Simulation summary

beta-Si3N4 (space group P63/m), B on Si's site next to Si on N's site, on the N site with 3 Si neighbours at a mean 1.73 Å, net spin 1 μB at charge +1 and 0 μB at charge 0 by DD-r2SCAN (remark: the same atoms are lower as another defect; such values missed their lab check) => relaxation energy (charge +1, from the geometry of charge 0) 1.02 eV, Huang Rhys factor (charge +1, from the geometry of charge 0) 13, effective phonon energy (charge +1, along the +1/0 configuration coordinate) 71 meV, relaxation energy (charge 0, from the geometry of charge +1) 1.17 eV, Huang Rhys factor (charge 0, from the geometry of charge +1) 13, effective phonon energy (charge 0, along the +1/0 configuration coordinate) 88 meV
O vacancy with added S near the amorphous Al2O3/amorphous InGaZnO4 interface, 0.4 Å deep in a-Al2O3, measured from interface 2 by HISS (remark: one site in one model; shallow levels aren't counted; the defect moves or rebonds away from this site; includes a wider rearrangement of the stack; a more oxidized form may be more stable; a charge that is stable in HSE06 wasn't tried in r2SCAN; its depth differs with its charge) => stable charge with the Fermi level at the VBM of amorphous InGaZnO4 6 e
amorphous InGaZnO_x (In/Ga/Zn molar ratio 1/3/6), O atom (neighbours Zn at 1.92 Å (which has 4 O), Zn at 1.94 Å (5 O), Zn at 1.97 Å (5 O), Zn at 2.01 Å (5 O)), no defects, quench #5, broadening = 1 eV, energy calibrated to expt. ZnO peak by r2SCAN with half a core hole (remark: not checked against measurements; a learned potential made the glass) => peak cross-section of the O K-edge absorption (1st of 2 peaks) 1.03 Mb, peak cross-section of the O K-edge absorption (2nd of 2 peaks) 0.75 Mb
cubic Y2O3 (space group Ia-3), Ge on Y's site next to N on O's site, charge -2, C1 symmetry, atom: the defect's N, with 1 Ge and 3 Y as neighbours by r2SCAN => single-atom (Einstein) wavenumber (stiffest axis, with all other atoms held) 650 cm-1, single-atom (Einstein) wavenumber (middle axis, with all other atoms held) 482 cm-1, single-atom (Einstein) wavenumber (softest axis, with all other atoms held) 429 cm-1
amorphous indium gallium oxide with an atomic In:Ga ratio of 1:2, In atom (with a share of the trapped electrons; neighbours O at 2.17, 2.23, 2.32 and 2.55 Å; nearest metal In at 2.86 Å; 4.03 Å from the defect) at an O vacancy holding one H (charge -1; as H on metal; the missing O was bonded to 3 Ga; nearest metals Ga at 1.9 Å, Ga at 2.1 Å, Ga at 2.4 Å, Ga at 2.7 Å and Ga at 3.4 Å) by HSE06 ΔSCF on r2SCAN geometries (remark: not checked against measurements; a learned potential made the glass; it may ionize in a larger cell; metals trap two of the electrons, and in HSE06 such forms are almost never as stable as charge +1; without the cell's charged background, about 0.2 eV higher per unit of positive charge) => core-level In 3d binding-energy shift (relative to its element's mean in the defect-free film) -0.61 eV
2H-MoTe2 (P63/mmc) with Sb on 6.25% of the Te sites (1.6×10²¹ cm⁻³), bulk layered crystal, periodic array of neutral dopants, at the undoped r2SCAN+rVV10 lattice, no spin-orbit coupling by TASK on r2SCAN+rVV10 geometries (remark: not checked against measurements; one dopant per cell can't show mixed charge states) => number of free holes per dopant 1
clean C54 TiSi2(001) surface, surface Si atom (bonded to 2 Si and 3 Ti, and to O of the adsorbate; 0.1 Å below the adsorbate-free surface's top heavy atom) beside reacted W(CO)6 (split into C6O5W (on Si and Ti) and O (on Si and Ti)), adsorbate coverage of 0.64 per nm² by RPBE ΔSCF on r2SCAN+rVV10 geometries (remark: its lab check passed, but had no case like this; the thin slab distorts; the surface is metastable, as it has a lower form; other products may be lower) => core-level Si 2p3/2 binding energy (from the Fermi level, calibrated to one measured line) 99.86 eV, core-level Si 2p3/2 binding-energy shift (relative to the substrate's own line) 0.78 eV
amorphous SiO2 with 4.1 OH per nm², etch step (*O)2Si(OH)2 + HF(g) + H2O(g) → (*O)SiF(OH)2 + *OH + H2O(g) (HF breaking the Si-O back bond, with H2O as the proton's relay), at a site where one Si atom starts bonded to O at 1.60, O at 1.63, O at 1.64, O at 1.64 Å, 1.45 nm² cell by rev-vdW-DF2//r2SCAN+rVV10 (remark: r2SCAN+rVV10 missed its lab check on barriers; one patch of a glass that a learned potential made; one site of one small amorphous model; the surface is metastable, as it has a lower form) => activation barrier (from the adsorbed state) 0.95 eV, transition-state energy (relative to the separated reactants) -0.42 eV, reverse barrier (from the adsorbed products) 0.65 eV